Calculated properties

Task: estimate the transition-state theory on rev-vdW-DF2//r2SCAN+rVV10 result for the reaction O-W(NtBu)2(NMe2)* + H2O → O-W(NtBu)2(OH)* + HNMe2 (co-reactant's ligand exchange; following O-H* + W(NtBu)2(NMe2)2 → O-W(NtBu)2(NMe2)* + HNMe2; the grafted W is bonded to one O of the surface) on α-cristobalite SiO₂(101) with 4.9 single Si-OH groups per nm² (1.63 nm² cell) (remark: r2SCAN+rVV10 missed its lab check on barriers; the products lie above the transition state).
Answer: log10 of the rate constant of crossing the barrier in s⁻¹ (from the adsorbed state, 300 °C) 7.3 and log10 of the rate constant of crossing the barrier in s⁻¹ (from the adsorbed state, 400 °C) 8.0

Q: What does transition-state theory on HSE06-D3(BJ)//r2SCAN+rVV10 give for the reaction BCl3(g) → BCl2* + Cl* (dissociative adsorption; BCl2 goes to the Si rest atom and Cl to the Si adatom) at an adatom and the nearest rest atom (bare Si and bare Si) on clean Si(111)-2×2 with adatoms (1.54 nm² cell) (remark: r2SCAN+rVV10 missed its lab check on barriers)?
A: The log10 of the rate constant of crossing the barrier in s⁻¹ (from the adsorbed state, 400 °C) is 11.0, the log10 of the rate constant of crossing the barrier in s⁻¹ (from the adsorbed state, 600 °C) is 11.4, the log10 of the rate constant of crossing the barrier in s⁻¹ (from the adsorbed state, 800 °C) is 11.6 and the log10 of the rate constant of crossing the barrier in s⁻¹ (from the adsorbed state, 1000 °C) is 11.8.